{"compound": "MgLaNiAl", "space_group": "Cmc2₁", "method": "r2SCAN-L", "density of states within about 0.2 eV of the Fermi energy [states/eV per atom]": 0.401}